Formula	Space group	System	Method	Result
TiHf3O8	P-1	substitutional aluminum impurity at the titanium site (Al_Ti), in the growth regime where the defect forms most readily	r2SCAN with HSE06 band edges	midgap formation energy 0.87 eV
CrNaRb2I6	C2/m	-	r2SCAN+U+rVV10	energy offset ΔE to the next same-spin valence band 0.00 eV